{"compound": "Cd4MgZnS6", "space_group": "No. 1", "method": "TM", "remark": "doubtful: it includes the strain energy of another functional's geometry", "alloy formation enthalpy from the Cc parent compounds Cd2MgS3 and Cd2ZnS3 [meV/atom]": 1.227}